crystal & space group & case & theory & dilatation ΔV/V [%] \\
\hline
trigonal Cr$_{2}$NaK$_{3}$O$_{8}$ & - & under 6 GPa pressure & PBE & -13.59 \\
rhombohedral ZnLi & R$\bar{3}$m, No. 166 & under 6 GPa pressure & PBEsol & -10.15 \\
TaBi2SbO10 & P4mm & at 4.5 GPa & PBEsol & -6.693 \\
rhombohedral Al$_{3}$CrO$_{6}$ & R3, No. 146 & under 3 GPa pressure & PBE & -1.293 \\
hexagonal AgLi$_{2}$P & P6$_{3}$/mmc, No. 194 & under 1.5 GPa pressure & r2SCAN & -2.432 \\
K2Na2OI2 & I4/mmm & at 4 GPa & PBEsol & -14.47 \\
tetragonal Al$_{2}$BiLaO$_{6}$ & P4$_{2}$/mcm, No. 132 & under 12 GPa pressure & PBEsol & -5.269 \\
hexagonal AuCs$_{3}$Te & P6$_{3}$/mmc, No. 194 & under 4 GPa pressure & PBEsol & -28.21 \\
Zn2Cd3Sn3O8 & P4mm & at 1 GPa & PBE+D3(BJ) & -3.937 \\
hexagonal VNbTa$_{4}$N$_{6}$ & P$\bar{6}$, No. 174 & under 2.5 GPa pressure & r2SCAN & -0.796 \\
rhombohedral NiCo$_{3}$Si$_{8}$ & R$\bar{3}$m, No. 166 & under 10 GPa pressure & PBE & -4.969 \\
tetragonal Cu$_{2}$CaSi$_{2}$ & I4/mmm, No. 139 & under 8 GPa pressure & LDA & -6.166 \\
tetragonal WNbSr$_{2}$O$_{6}$ & P4/m, No. 83 & under 12 GPa pressure & r2SCAN & -5.489 \\
monoclinic Sn$_{3}$Si$_{2}$GeO$_{12}$ & P2, No. 3 & under 10 GPa pressure & PBE & -19.88 \\
tetragonal AlGaZnSe$_{4}$ & I$\bar{4}$, No. 82 & under 1 GPa pressure & r2SCAN & -2.131 \\
hexagonal CuBa$_{2}$Se$_{3}$ & P$\bar{6}$, No. 174 & under 1.5 GPa pressure & r2SCAN & -5.078 \\